DFT results

compound; symmetry; theory; atomic volume [A^3/atom]
cubic Au3TaSe4; P-43m; r²SCAN+rVV10; 27.2